Relaxed structures from a DFT study of interstitial O near the interface of nitrided SiO2 on Si(110)

They can include metastable forms and reference structures, such as a clean host or a free molecule. Learned potentials proposed many of the starting structures, and made any amorphous part.

A periodic cell (H4N8O69Si155, charge -1, net moment 1 μB), relaxed in r2SCAN:
236
Lattice="10.8886 0 0 0 11.5491 0 -0.726 -0.4287 31.4864" pbc="T T T"
Si 1.328 7.792 0.519
Si 2.546 5.666 0.678
Si 7.759 1.791 0.867
Si 7.966 5.53 0.919
Si 6.669 7.507 0.91
Si 2.807 9.553 0.888
Si 6.539 11.367 0.933
Si 7.953 9.47 1.015
Si 1.246 11.367 0.976
Si 2.348 1.91 1.06
Si 1.084 3.887 1.081
Si 6.511 3.715 1.163
Si 10.781 7.631 2.589
Si 9.322 1.793 2.697
Si 3.831 5.727 2.732
Si 9.35 5.73 2.805
Si 5.303 7.553 2.841
Si 3.79 1.787 2.936
Si 10.605 3.766 2.922
Si 3.96 9.489 2.899
Si 9.352 9.508 2.89
Si 5.22 11.441 2.878
Si 10.727 11.429 2.874
Si 5.105 3.753 2.977
Si 1.132 7.6 4.641
Si 7.977 1.817 4.671
Si 2.487 5.684 4.678
Si 7.976 5.692 4.74
Si 1.146 3.739 4.782
Si 6.61 3.754 4.774
Si 6.612 7.588 4.781
Si 2.512 9.499 4.751
Si 7.974 9.508 4.796
Si 1.151 11.429 4.814
Si 6.623 11.448 4.76
Si 2.489 1.804 4.859
Si 9.316 1.817 6.633
Si 3.866 5.664 6.617
Si 10.678 7.592 6.614
Si 3.893 1.815 6.733
Si 5.251 3.748 6.692
Si 10.68 3.741 6.692
Si 9.323 5.665 6.673
Si 5.231 7.586 6.678
Si 3.874 9.511 6.675
Si 9.313 9.508 6.719
Si 5.248 11.433 6.687
Si 10.668 11.432 6.711
Si 1.153 -0.113 8.62
Si 2.522 1.809 8.646
Si 7.957 1.809 8.572
Si 1.159 3.733 8.6
Si 6.601 3.74 8.608
Si 2.514 5.661 8.555
Si 7.964 5.665 8.604
Si 1.15 7.585 8.555
Si 6.59 7.58 8.603
Si 2.511 9.511 8.594
Si 7.952 9.504 8.637
Si 6.595 11.43 8.625
Si -0.207 -0.12 10.538
Si 9.321 1.803 10.501
Si -0.204 3.729 10.512
Si 5.232 3.735 10.517
Si 3.866 5.658 10.486
Si 9.324 5.659 10.533
Si -0.202 7.585 10.505
Si 5.226 7.583 10.516
Si 3.866 9.505 10.52
Si 5.234 -0.123 10.56
Si 3.878 1.804 10.57
Si 9.319 9.505 10.557
Si 7.949 1.792 12.419
Si 1.153 3.719 12.43
Si 6.6 3.721 12.421
Si 2.509 5.657 12.41
Si 1.147 7.583 12.444
Si 6.591 7.587 12.432
Si 1.153 -0.122 12.461
Si 6.592 -0.125 12.496
Si 2.522 1.79 12.499
Si 7.949 5.662 12.456
Si 2.518 9.508 12.45
Si 7.961 9.503 12.49
Si -0.278 3.71 14.29
Si 5.217 3.701 14.314
Si 3.909 5.651 14.3
Si -0.219 -0.126 14.371
Si 3.872 1.769 14.447
Si 9.28 1.769 14.353
Si 9.302 5.657 14.391
Si -0.215 7.582 14.382
Si 5.25 7.597 14.355
Si 3.902 9.53 14.361
Si 9.321 9.508 14.424
Si 5.285 -0.129 14.477
Si 1.104 3.723 16.145
Si 2.489 5.613 16.147
Si 6.577 3.682 16.201
Si 1.26 7.598 16.219
Si 6.673 7.622 16.235
Si 1.069 -0.144 16.335
Si 2.411 1.801 16.322
Si 7.939 1.778 16.297
Si 7.904 5.63 16.304
Si 2.537 9.556 16.259
Si 8.065 9.507 16.429
Si 6.601 -0.178 16.488
Si 3.921 5.627 17.96
Si 5.215 7.556 18.021
Si 5.227 3.707 18.092
Si -0.172 3.76 18.076
Si 9.411 5.686 18.092
Si -0.018 7.488 18.147
Si 9.312 1.861 18.197
Si -0.274 -0.083 18.321
Si 3.734 1.778 18.255
Si 3.777 9.369 18.25
Si 5.065 -0.113 18.367
Si 9.466 9.363 18.394
O 0.95 3.938 19.281
O 6.347 4.02 19.293
H 8.44 1.935 19.404
O 3.175 5.804 19.41
O 2.711 8.895 19.424
O 5.955 7.457 19.477
O 0.716 0.218 19.596
O 9.043 5.91 19.707
N 0.627 7.075 19.749
O 8.609 9.009 19.757
O 5.603 0.378 19.898
N 3.144 1.411 19.91
Si 1.826 8.052 20.529
Si 1.646 1.022 20.643
Si 10.269 6.32 20.741
Si 4.601 1.293 20.853
Si 1.055 3.889 20.91
Si 6.011 4.053 20.896
Si 3.429 5.666 21.016
O 4.974 2.845 21.077
Si 5.889 7.142 21.068
O 0.875 2.318 21.27
N 5.175 5.544 21.294
Si 8.526 8.458 21.299
O 2.527 4.375 21.415
O 1.076 9.225 21.371
O 7.397 7.335 21.541
N -0.203 4.863 21.578
O 7.351 3.586 21.691
N 2.776 7.132 21.659
O 9.819 7.555 21.697
O 1.978 0.079 21.893
O 5.065 8.286 21.851
O 8.309 9.788 22.161
O 4.612 0.708 22.345
O 8.232 0.923 22.3
Si 1.682 10.183 22.524
Si 7.816 2.443 22.78
Si 3.759 8.06 22.804
O 3.038 9.495 23.058
Si 8.02 11.044 23.118
Si 10.076 4.473 23.164
O 9.209 3.084 23.34
Si 5.499 0.805 23.704
O 6.477 2.15 23.716
O 9.106 5.646 23.657
O 0.626 10.389 23.696
O 6.516 11.105 23.694
O 0.559 4.423 24.042
O 4.073 7.333 24.185
O 9.029 10.904 24.361
O 6.75 6.438 24.457
O 6.215 8.59 24.689
O 4.428 0.699 24.923
Si -0.384 10.593 24.913
Si 8.193 5.994 24.966
Si 5.429 7.164 25.218
Si 0.974 5.185 25.411
O 0.748 6.812 25.362
O 4.866 5.654 25.745
O 8.986 7.191 25.731
O 0.037 0.354 25.775
H 8.075 4.816 25.836
O -0.304 9.261 25.834
O 2.434 4.683 25.867
Si -0.428 7.67 26.137
Si 4.143 -0.047 26.337
O 4.913 10.114 26.372
O -0.193 4.733 26.452
Si 3.901 4.798 26.618
O 2.597 11.135 26.742
O 4.684 3.369 26.85
O 5.45 7.668 26.87
Si -0.453 0.789 27.251
O 8.937 0.178 27.405
O 4.745 0.863 27.521
O -0.443 2.373 27.488
Si 5.598 9.137 27.458
O -0.264 7.437 27.739
O 7.115 9.685 27.676
Si -0.177 3.926 27.827
Si 4.864 2.357 28.089
O 3.581 5.344 28.13
Si 1.882 10.756 28.158
O 0.58 0.141 28.328
O 1.486 9.204 28.399
Si 8.173 10.666 28.358
O 1.254 4.166 28.521
O 9.588 4.531 28.832
Si 0.695 7.885 28.948
O 4.817 9.254 28.925
O 6.221 2.329 28.992
O 9.332 9.743 29.016
O 3.651 2.722 29.082
Si 2.32 5.229 29.123
O 1.751 6.723 29.281
O 2.932 11.071 29.371
O 7.433 -0.001 29.503
O 8.627 2.378 29.82
Si 7.26 1.54 29.974
Si 3.987 10.036 30.065
Si 9.13 3.857 30.222
H 2.723 0.992 30.521
N -0.112 8.043 30.49
Si 9.664 9.356 30.538
Si 3.436 3.121 30.625
N 2.648 4.663 30.721
O 8.06 4.805 30.988
O 4.936 10.94 31.017
O 3.121 9.081 31.07
N 2.628 1.75 31.194
O -0.496 3.589 31.174
H 5.059 7.112 31.197
O 8.277 8.945 31.243
O -0.579 10.674 31.248
O 4.881 3.366 31.292

A periodic cell (H4N8O69Si155), relaxed in r2SCAN:
236
Lattice="10.8886 0 0 0 11.5491 0 -0.726 -0.4287 31.4864" pbc="T T T"
Si 1.359 7.736 0.518
Si 2.589 5.619 0.675
Si 7.765 1.733 0.896
Si 7.929 5.515 0.944
Si 6.649 7.488 0.924
Si 2.819 9.52 0.868
Si 1.24 11.318 0.941
Si 6.549 11.307 0.904
Si 2.324 1.873 1.011
Si 7.976 9.421 0.992
Si 1.085 3.87 1.054
Si 6.512 3.662 1.15
Si 10.788 7.595 2.581
Si 9.337 1.761 2.704
Si 3.844 5.699 2.734
Si 9.345 5.703 2.806
Si 5.212 11.414 2.843
Si 3.773 1.762 2.898
Si 10.612 3.745 2.904
Si 5.294 7.54 2.851
Si 3.949 9.468 2.893
Si 9.361 9.475 2.874
Si 10.735 11.393 2.853
Si 5.103 3.718 2.961
Si 1.131 7.578 4.638
Si 7.978 1.798 4.669
Si 2.487 5.663 4.674
Si 7.973 5.674 4.74
Si 2.504 9.481 4.747
Si 6.618 11.432 4.733
Si 2.487 1.784 4.837
Si 1.145 3.72 4.772
Si 6.609 3.733 4.763
Si 6.613 7.574 4.782
Si 7.974 9.493 4.779
Si 1.148 11.41 4.803
Si 9.312 1.808 6.633
Si 3.864 5.655 6.614
Si 10.672 7.583 6.609
Si 3.889 1.806 6.716
Si 5.248 3.737 6.683
Si 10.676 3.732 6.685
Si 9.318 5.655 6.673
Si 5.228 7.579 6.676
Si 3.871 9.503 6.67
Si 9.308 9.502 6.71
Si 5.246 11.425 6.669
Si 10.663 11.424 6.702
Si 1.148 -0.112 8.613
Si 6.589 -0.118 8.613
Si 2.517 1.809 8.632
Si 7.949 1.81 8.571
Si 1.153 3.733 8.595
Si 6.595 3.741 8.603
Si 2.508 5.662 8.551
Si 7.958 5.665 8.605
Si 1.144 7.587 8.553
Si 6.585 7.582 8.603
Si 2.505 9.513 8.591
Si 7.947 9.505 8.631
Si -0.213 -0.11 10.533
Si 9.314 1.812 10.501
Si -0.211 3.738 10.509
Si 5.224 3.745 10.512
Si 3.858 5.668 10.486
Si 9.318 5.669 10.534
Si -0.209 7.595 10.507
Si 5.218 7.593 10.514
Si 3.857 9.516 10.523
Si 5.225 -0.114 10.551
Si 3.87 1.814 10.56
Si 9.312 9.516 10.554
Si 7.939 1.81 12.419
Si 1.143 3.738 12.43
Si 6.591 3.741 12.418
Si 2.5 5.676 12.412
Si 1.139 7.602 12.45
Si 6.582 7.607 12.43
Si 1.143 -0.104 12.459
Si 6.583 -0.107 12.489
Si 2.513 1.809 12.49
Si 7.94 5.682 12.457
Si 2.509 9.527 12.458
Si 7.952 9.522 12.49
Si -0.291 3.74 14.292
Si 5.209 3.732 14.313
Si 3.898 5.679 14.305
Si -0.232 -0.1 14.369
Si 3.866 1.797 14.437
Si 9.268 1.798 14.356
Si 9.289 5.688 14.397
Si -0.226 7.611 14.39
Si 5.24 7.625 14.353
Si 9.31 9.534 14.429
Si 3.889 9.555 14.376
Si 5.275 -0.105 14.472
Si 1.09 3.761 16.148
Si 6.569 3.727 16.202
Si 2.472 5.652 16.153
Si 1.241 7.631 16.238
Si 6.654 7.662 16.237
Si 1.058 -0.112 16.332
Si 2.395 1.837 16.303
Si 7.928 1.818 16.303
Si 7.897 5.674 16.32
Si 2.523 9.585 16.284
Si 8.059 9.536 16.443
Si 6.599 -0.147 16.479
Si 3.894 5.691 17.973
Si 5.194 7.613 18.024
Si -0.176 3.802 18.086
Si 5.201 3.769 18.078
Si 9.405 5.727 18.117
Si 3.736 1.828 18.215
Si 9.303 1.903 18.203
Si -0.019 7.527 18.185
Si 5.061 -0.065 18.343
Si -0.281 -0.041 18.316
Si 3.745 9.422 18.296
Si 9.465 9.404 18.417
O 0.951 3.988 19.295
O 6.302 4.088 19.301
H 8.434 1.977 19.411
O 3.165 5.898 19.438
O 5.984 7.5 19.464
O 2.689 8.976 19.509
O 0.717 0.256 19.591
O 9.033 5.946 19.74
N 0.615 7.132 19.813
O 8.641 9.065 19.817
O 5.617 0.455 19.861
N 3.155 1.478 19.875
Si 1.67 1.066 20.607
Si 1.797 8.124 20.599
Si 4.606 1.347 20.819
Si 10.258 6.337 20.775
Si 1.061 3.921 20.919
Si 5.963 4.127 20.894
Si 3.414 5.744 21.036
Si 5.889 7.218 21.048
O 4.954 2.9 21.112
O 0.906 2.348 21.276
N 5.157 5.63 21.322
Si 8.555 8.49 21.339
O 2.516 4.452 21.439
O 1.043 9.264 21.496
N -0.217 4.87 21.602
O 7.376 7.414 21.588
O 7.299 3.696 21.712
N 2.784 7.204 21.732
O 2.062 0.105 21.828
O 9.802 7.542 21.768
O 5.07 8.399 21.812
O 8.034 0.965 22.06
O 4.634 0.704 22.293
O 8.402 9.801 22.259
Si 1.696 10.286 22.567
Si 7.735 2.459 22.69
Si 3.795 8.175 22.793
Si 8.01 11.162 23.005
Si 10.036 4.373 23.139
O 3.032 9.562 23.136
O 9.166 2.989 23.252
Si 5.495 0.779 23.66
O 6.46 2.131 23.698
O 9.052 5.521 23.706
O 0.686 10.699 23.735
O 6.525 11.067 23.66
O 0.521 4.155 23.999
O 9.066 -0.155 24.197
O 4.347 7.597 24.203
O 6.832 6.747 24.601
Si -0.392 11.074 24.838
O 4.42 0.66 24.873
Si 8.241 6.042 25.013
Si 5.367 6.934 25.279
Si 1.003 4.766 25.407
O 0.983 6.393 25.411
O 0.449 8.781 25.54
O 4.717 5.508 25.628
O 9.224 7.13 25.706
O 0.017 0.793 25.763
O 2.454 4.2 25.857
H 7.936 4.931 25.922
O -0.545 9.794 25.904
Si -0.129 7.351 26.124
Si 4.139 -0.107 26.272
O 4.948 10.063 26.274
O -0.239 4.426 26.404
Si 3.873 4.564 26.602
O 5.575 7.692 26.712
O 2.602 11.049 26.663
O 4.841 3.285 26.867
Si -0.432 0.847 27.324
O 8.988 0.143 27.383
Si 5.623 9.147 27.413
O 4.736 0.773 27.48
O 7.129 9.697 27.632
O -0.077 7.223 27.736
O -0.441 2.34 27.872
Si -0.221 3.923 27.927
O 3.568 5.27 28.033
Si 4.907 2.239 28.103
Si 1.91 10.686 28.099
O 0.62 0.068 28.271
Si 8.242 10.62 28.343
O 1.497 9.15 28.361
O 1.206 4.317 28.532
O 9.514 4.59 28.844
O 4.814 9.176 28.847
O 6.232 2.171 29.015
O 3.664 2.677 29.031
Si 0.791 7.818 28.966
O 9.358 9.627 28.963
Si 2.379 5.242 29.14
O 1.96 6.778 29.347
O 2.978 11.013 29.292
O 7.563 -0.057 29.527
O 8.588 2.418 29.887
Si 7.303 1.466 30.03
Si 4.012 9.982 30.023
Si 9.085 3.905 30.249
H 2.69 0.94 30.464
N -0.08 7.959 30.463
Si 9.684 9.265 30.503
Si 3.452 3.055 30.593
N 2.707 4.616 30.704
O 5.002 10.87 30.941
O 8.015 4.854 30.997
O 3.134 9.062 31.04
N 2.603 1.7 31.134
O -0.504 3.67 31.159
H 5.044 7.086 31.205
O 8.294 8.864 31.209
O -0.566 10.595 31.198
O 4.903 3.253 31.257

A periodic cell (H4N8O69Si155), relaxed in r2SCAN:
236
Lattice="10.8886 0 0 0 11.5491 0 -0.726 -0.4287 31.4864" pbc="T T T"
Si 1.368 7.727 0.554
Si 2.591 5.608 0.688
Si 7.781 1.734 0.891
Si 7.981 5.48 0.93
Si 6.691 7.459 0.921
Si 2.841 9.501 0.89
Si 6.578 11.299 0.941
Si 2.368 1.856 1.043
Si 7.992 9.408 1.029
Si 1.271 11.31 0.964
Si 1.113 3.839 1.071
Si 6.534 3.66 1.168
Si 10.808 7.585 2.605
Si 9.352 1.752 2.706
Si 3.857 5.686 2.741
Si 9.372 5.688 2.807
Si 5.322 7.516 2.846
Si 3.802 1.747 2.929
Si 10.633 3.729 2.914
Si 3.981 9.452 2.905
Si 9.385 9.466 2.898
Si 5.237 11.404 2.871
Si 10.756 11.387 2.867
Si 5.121 3.709 2.975
Si 7.995 1.789 4.673
Si 2.505 5.653 4.683
Si 7.992 5.662 4.739
Si 1.152 7.568 4.653
Si 1.163 3.71 4.782
Si 6.627 3.724 4.772
Si 6.631 7.56 4.782
Si 2.526 9.471 4.753
Si 7.99 9.481 4.794
Si 1.168 11.4 4.814
Si 6.64 11.421 4.755
Si 2.504 1.775 4.856
Si 9.328 1.8 6.636
Si 3.88 5.646 6.62
Si 10.687 7.575 6.617
Si 3.905 1.798 6.73
Si 5.263 3.73 6.689
Si 10.69 3.724 6.69
Si 9.334 5.647 6.674
Si 5.242 7.57 6.676
Si 3.887 9.495 6.676
Si 9.323 9.492 6.72
Si 5.26 11.417 6.683
Si 10.677 11.415 6.708
Si 1.159 -0.117 8.618
Si 2.528 1.804 8.64
Si 7.961 1.804 8.571
Si 1.165 3.727 8.599
Si 6.608 3.735 8.607
Si 2.519 5.656 8.553
Si 7.969 5.659 8.603
Si 1.157 7.58 8.558
Si 6.597 7.575 8.602
Si 2.516 9.507 8.592
Si 7.957 9.499 8.635
Si 6.601 11.425 8.623
Si -0.206 -0.113 10.534
Si 9.322 1.809 10.5
Si -0.203 3.735 10.509
Si 5.231 3.742 10.512
Si 3.866 5.664 10.486
Si 9.326 5.665 10.532
Si -0.202 7.592 10.505
Si 5.225 7.59 10.51
Si 3.866 9.513 10.52
Si 5.233 -0.116 10.557
Si 3.879 1.811 10.566
Si 9.32 9.512 10.554
Si 7.944 1.809 12.415
Si 1.148 3.736 12.429
Si 6.596 3.74 12.417
Si 2.502 5.675 12.407
Si 1.143 7.602 12.445
Si 6.587 7.606 12.424
Si 2.512 9.527 12.449
Si 1.147 -0.104 12.459
Si 6.587 -0.106 12.495
Si 2.517 1.808 12.492
Si 7.944 5.681 12.451
Si 7.954 9.522 12.483
Si -0.289 3.74 14.287
Si 5.208 3.732 14.306
Si 3.9 5.68 14.296
Si 5.239 7.626 14.342
Si -0.23 -0.096 14.367
Si 3.864 1.799 14.438
Si 9.269 1.799 14.351
Si 9.292 5.686 14.388
Si -0.228 7.613 14.38
Si 9.31 9.54 14.417
Si 3.893 9.559 14.36
Si 5.275 -0.1 14.477
Si 1.085 3.766 16.147
Si 2.47 5.655 16.139
Si 6.559 3.725 16.198
Si 1.246 7.637 16.217
Si 6.661 7.661 16.217
Si 1.057 -0.105 16.332
Si 2.391 1.843 16.304
Si 7.921 1.821 16.293
Si 7.89 5.671 16.3
Si 2.523 9.595 16.259
Si 8.049 9.547 16.42
Si 6.586 -0.135 16.493
Si 3.889 5.692 17.957
Si 5.201 7.609 17.996
Si -0.193 3.815 18.078
Si 5.19 3.768 18.076
Si 9.389 5.739 18.094
Si -0.028 7.531 18.149
Si 3.702 1.831 18.238
Si 9.293 1.913 18.191
Si -0.292 -0.03 18.311
Si 3.763 9.421 18.251
Si 5.042 -0.055 18.37
Si 9.459 9.412 18.375
O 0.921 4.012 19.295
O 6.299 4.108 19.289
H 8.421 1.982 19.398
O 3.153 5.895 19.419
O 5.968 7.51 19.448
O 2.712 8.941 19.446
O 0.673 0.274 19.607
O 9.013 5.979 19.713
O 8.601 9.065 19.748
N 0.609 7.128 19.771
O 5.558 0.445 19.914
N 3.095 1.488 19.898
Si 1.806 8.114 20.535
Si 1.603 1.091 20.639
Si 10.239 6.377 20.746
Si 4.546 1.379 20.835
Si 1.019 3.957 20.919
Si 5.944 4.157 20.877
Si 3.395 5.75 21.019
Si 5.877 7.231 21.032
O 4.937 2.927 21.08
O 0.845 2.389 21.282
N 5.136 5.649 21.306
Si 8.526 8.528 21.283
O 2.484 4.47 21.433
O 1.055 9.284 21.376
N -0.253 4.92 21.595
O 7.366 7.438 21.563
O 7.263 3.766 21.732
N 2.77 7.214 21.701
O 9.792 7.607 21.717
O 5.064 8.406 21.804
O 1.922 0.151 21.903
O 7.991 1.069 22.011
O 8.35 9.88 22.144
O 4.503 0.804 22.334
Si 1.651 10.251 22.518
Si 7.702 2.536 22.711
Si 3.778 8.183 22.766
Si 7.901 11.223 22.873
O 3.025 9.581 23.067
Si 9.998 4.476 23.15
O 9.123 3.09 23.285
O 6.42 11.088 23.52
Si 5.429 0.825 23.658
O 6.425 2.158 23.705
O 9.023 5.64 23.701
O 0.593 10.4 23.697
O 0.485 4.339 24.019
O 8.953 0.04 24.09
O 4.295 7.607 24.195
O 6.809 6.854 24.575
O 9.052 10.307 24.843
O 4.408 0.677 24.913
Si 8.227 6.179 25.01
Si -0.203 10.44 25.068
Si 5.348 6.977 25.266
Si 0.972 5.008 25.402
O 0.907 6.644 25.395
O 4.773 5.524 25.636
O 9.184 7.298 25.693
O 0.113 0.272 25.846
O 2.428 4.427 25.825
H 7.939 5.081 25.94
O 0.159 9.133 25.945
Si -0.196 7.572 26.186
Si 4.161 -0.09 26.321
O 4.999 10.1 26.294
O -0.22 4.628 26.436
Si 3.863 4.628 26.597
O 5.531 7.71 26.713
O 2.643 11.031 26.756
O 4.766 3.296 26.85
Si -0.396 0.732 27.312
Si 5.631 9.151 27.431
O 8.993 0.133 27.463
O 4.768 0.799 27.515
O -0.37 2.313 27.539
O 7.153 9.641 27.664
O -0.121 7.282 27.778
Si -0.175 3.88 27.851
Si 4.917 2.279 28.108
O 3.573 5.29 28.052
Si 1.932 10.691 28.191
O 0.643 0.084 28.381
Si 8.224 10.602 28.385
O 1.252 4.197 28.518
O 1.532 9.148 28.46
O 9.566 4.47 28.826
O 4.819 9.182 28.863
O 6.267 2.234 28.999
Si 0.778 7.814 29.01
O 9.362 9.633 29.008
O 3.69 2.689 29.063
Si 2.365 5.194 29.14
O 1.894 6.713 29.35
O 3.005 11.023 29.372
O 7.477 -0.083 29.532
O 8.664 2.309 29.845
Si 7.304 1.461 30.011
Si 4.034 9.963 30.066
Si 9.14 3.802 30.235
H 2.763 0.928 30.515
N -0.08 7.955 30.512
Si 9.695 9.268 30.544
Si 3.478 3.059 30.624
N 2.701 4.603 30.717
O 8.062 4.743 30.989
O 5.022 10.839 30.99
O 3.157 9.021 31.063
N 2.663 1.691 31.179
O -0.459 3.575 31.158
H 5.092 7.074 31.198
O 8.302 8.874 31.239
O -0.547 10.598 31.23
O 4.931 3.291 31.273

A periodic cell (H4N8O69Si155), relaxed in r2SCAN:
236
Lattice="10.8886 0 0 0 11.5491 0 -0.726 -0.4287 31.4864" pbc="T T T"
Si 1.369 7.729 0.556
Si 2.591 5.61 0.69
Si 7.783 1.736 0.893
Si 7.982 5.482 0.932
Si 6.692 7.461 0.923
Si 2.841 9.503 0.893
Si 6.579 11.301 0.943
Si 2.369 1.858 1.045
Si 7.992 9.41 1.031
Si 1.271 11.312 0.966
Si 1.114 3.841 1.073
Si 6.535 3.662 1.171
Si 10.808 7.587 2.607
Si 9.354 1.754 2.708
Si 3.858 5.689 2.743
Si 9.373 5.691 2.809
Si 5.322 7.519 2.848
Si 3.803 1.75 2.931
Si 10.634 3.731 2.918
Si 3.982 9.454 2.907
Si 9.386 9.468 2.901
Si 5.238 11.406 2.873
Si 10.757 11.389 2.87
Si 5.122 3.711 2.978
Si 7.996 1.791 4.675
Si 2.505 5.655 4.685
Si 7.993 5.665 4.741
Si 1.153 7.571 4.655
Si 1.164 3.712 4.785
Si 6.628 3.726 4.774
Si 6.632 7.563 4.785
Si 2.527 9.473 4.755
Si 7.991 9.484 4.796
Si 1.169 11.403 4.817
Si 6.641 11.424 4.757
Si 2.505 1.777 4.857
Si 9.328 1.803 6.638
Si 3.881 5.649 6.622
Si 10.688 7.578 6.619
Si 3.906 1.801 6.732
Si 5.264 3.732 6.692
Si 10.691 3.727 6.693
Si 9.335 5.65 6.676
Si 5.243 7.572 6.679
Si 3.888 9.498 6.678
Si 9.324 9.495 6.722
Si 5.261 11.42 6.685
Si 10.678 11.418 6.711
Si 1.16 -0.115 8.62
Si 2.529 1.807 8.642
Si 7.962 1.807 8.573
Si 1.166 3.73 8.602
Si 6.608 3.738 8.61
Si 2.52 5.659 8.555
Si 7.97 5.662 8.605
Si 1.157 7.583 8.56
Si 6.598 7.578 8.605
Si 2.517 9.51 8.594
Si 7.957 9.502 8.637
Si 6.602 11.428 8.626
Si -0.206 -0.11 10.536
Si 9.323 1.812 10.502
Si -0.203 3.738 10.511
Si 5.232 3.745 10.514
Si 3.866 5.667 10.488
Si 9.327 5.668 10.534
Si -0.201 7.595 10.507
Si 5.225 7.593 10.512
Si 3.866 9.516 10.523
Si 5.233 -0.113 10.559
Si 3.879 1.814 10.568
Si 9.32 9.516 10.557
Si 7.944 1.813 12.417
Si 1.148 3.74 12.431
Si 6.596 3.743 12.419
Si 2.502 5.678 12.409
Si 1.143 7.605 12.447
Si 6.587 7.609 12.427
Si 1.147 -0.1 12.461
Si 6.587 -0.103 12.497
Si 2.517 1.812 12.494
Si 7.944 5.684 12.453
Si 2.512 9.53 12.451
Si 7.954 9.526 12.486
Si -0.29 3.743 14.289
Si 5.207 3.735 14.308
Si 3.9 5.683 14.298
Si 5.238 7.63 14.344
Si -0.231 -0.093 14.369
Si 3.864 1.803 14.44
Si 9.268 1.803 14.353
Si 9.291 5.69 14.39
Si -0.228 7.617 14.382
Si 9.309 9.543 14.42
Si 3.892 9.563 14.363
Si 5.274 -0.097 14.478
Si 1.084 3.769 16.149
Si 2.469 5.658 16.141
Si 6.557 3.729 16.2
Si 1.245 7.64 16.22
Si 6.66 7.665 16.219
Si 1.056 -0.102 16.334
Si 2.39 1.847 16.306
Si 7.92 1.825 16.295
Si 7.889 5.674 16.302
Si 2.522 9.598 16.261
Si 8.048 9.55 16.422
Si 6.585 -0.132 16.494
Si 3.888 5.696 17.959
Si 5.199 7.612 17.998
Si -0.194 3.819 18.08
Si 5.188 3.771 18.078
Si 9.387 5.743 18.097
Si 3.7 1.834 18.24
Si 9.292 1.916 18.193
Si -0.029 7.534 18.151
Si -0.294 -0.027 18.312
Si 3.761 9.425 18.253
Si 5.04 -0.052 18.372
Si 9.457 9.416 18.377
O 0.92 4.016 19.297
O 6.297 4.111 19.29
H 8.42 1.985 19.4
O 3.151 5.898 19.421
O 2.71 8.944 19.448
O 5.967 7.513 19.45
O 0.671 0.278 19.61
O 9.012 5.982 19.715
N 0.607 7.131 19.773
O 8.6 9.068 19.751
O 5.556 0.448 19.915
N 3.094 1.491 19.901
Si 1.804 8.117 20.537
Si 1.602 1.094 20.641
Si 10.237 6.381 20.748
Si 4.544 1.382 20.837
Si 1.018 3.961 20.922
Si 5.942 4.16 20.879
Si 3.393 5.753 21.021
Si 5.875 7.234 21.034
O 4.935 2.93 21.081
O 0.844 2.392 21.284
N 5.134 5.652 21.308
Si 8.524 8.531 21.286
O 2.483 4.474 21.435
O 1.054 9.287 21.378
N -0.255 4.924 21.597
O 7.365 7.442 21.565
O 7.261 3.769 21.734
N 2.769 7.217 21.703
O 9.79 7.611 21.72
O 5.063 8.409 21.806
O 1.921 0.154 21.905
O 7.988 1.073 22.012
O 8.348 9.883 22.146
O 4.502 0.807 22.336
Si 1.65 10.254 22.521
Si 7.7 2.539 22.712
Si 3.776 8.186 22.768
Si 7.899 11.227 22.875
O 3.024 9.584 23.069
Si 9.997 4.479 23.152
O 9.121 3.093 23.287
O 6.42 11.091 23.523
Si 5.428 0.829 23.66
O 6.423 2.161 23.707
O 9.023 5.644 23.703
O 0.594 10.403 23.7
O 0.484 4.341 24.021
O 8.953 0.045 24.091
O 4.293 7.609 24.197
O 6.808 6.858 24.577
O 9.051 10.312 24.844
O 4.407 0.681 24.915
Si 8.226 6.182 25.012
Si -0.203 10.443 25.071
Si 5.346 6.98 25.268
Si 0.972 5.01 25.404
O 0.905 6.647 25.396
O 4.774 5.527 25.637
O 9.182 7.3 25.696
O 0.113 0.275 25.849
O 2.427 4.43 25.826
H 7.937 5.084 25.941
O 0.157 9.135 25.947
Si -0.197 7.575 26.188
Si 4.161 -0.087 26.323
O 5 10.104 26.296
O -0.22 4.631 26.439
Si 3.862 4.631 26.598
O 5.529 7.713 26.715
O 2.644 11.033 26.758
O 4.765 3.298 26.852
Si -0.396 0.734 27.314
Si 5.63 9.154 27.433
O 8.993 0.135 27.465
O 4.768 0.801 27.517
O -0.371 2.315 27.542
O 7.153 9.643 27.666
O -0.121 7.284 27.78
Si -0.174 3.881 27.854
Si 4.917 2.282 28.109
O 3.573 5.293 28.054
Si 1.932 10.693 28.193
O 0.642 0.086 28.384
Si 8.224 10.604 28.387
O 1.254 4.197 28.52
O 1.533 9.15 28.462
O 9.568 4.472 28.829
O 4.818 9.186 28.864
O 6.268 2.237 29.001
Si 0.778 7.816 29.012
O 9.362 9.636 29.01
O 3.69 2.692 29.064
Si 2.366 5.195 29.142
O 1.893 6.714 29.352
O 3.005 11.025 29.374
O 7.476 -0.08 29.533
O 8.664 2.311 29.847
Si 7.304 1.464 30.013
Si 4.034 9.966 30.068
Si 9.141 3.804 30.238
H 2.761 0.93 30.515
N -0.08 7.957 30.513
Si 9.695 9.27 30.547
Si 3.478 3.061 30.626
N 2.702 4.605 30.719
O 8.061 4.745 30.991
O 5.022 10.841 30.991
O 3.158 9.024 31.065
N 2.661 1.693 31.179
O -0.459 3.576 31.161
H 5.093 7.077 31.201
O 8.301 8.875 31.241
O -0.549 10.599 31.234
O 4.93 3.29 31.276
